Simulation summary

Q: What does r2SCAN meta-GGA give for NaLiTa$_{2}$S$_{4}$ [P$\bar{3}$m1] ((0001)-plane biaxial strain: -1.5%, cell clamped out of plane)?
A: The wavenumber of the lowest-lying optical phonon at the Brillouin zone centre (negative if imaginary) is 48.05 cm^-1.

Task: estimate the MS-PBEl result for PtAg3 [Pm-3m].
Answer: average DOS within approximately ±0.2 eV of the Fermi level 0.349 states/eV per atom and mean carrier speed at the Fermi energy 8.258 10⁵ m/s

Q: What does DFT (PBEsol) give for Y3Zn [P4/mmm]?
A: The K$_{0}$ is 49 GPa.

Task: estimate the DFT (PBEsol) result for Mg$_{3}$N$_{2}$ (magnesium nitride) [P6$_{3}$/mmc].
Answer: cell volume per atom 12.6 A^3/atom

Q: What does r2SCAN meta-GGA give for MgCN$_{2}$ (magnesium cyanamide) [I$\bar{4}$m2]?
A: The density is 1.919 g/cm³, the average nearest-neighbor distance is 1.432 Å, the lattice parameter a is 3.435 Å, the cell parameter along the c axis is 9.436 Å and the mean distance between the magnesium site and the 4 closest atoms is 2.059 Å.

Task: estimate the HSE06 hybrid DFT result for AuAg4In [P3m1].
Answer: calculated band gap 0.00 eV

Task: estimate the HSE06 hybrid DFT result for CdZnS2 [P3m1] (+2% biaxial strain in the (0001) plane, other dimensions held).
Answer: calculated band gap 2.25 eV

Task: estimate the HSE06 hybrid DFT result for Ta$_{3}$Cr [P4/mmm] (+2% (100) biaxial strain) (remark: without LO-TO splitting).
Answer: highest optical phonon frequency at Γ 265 cm^-1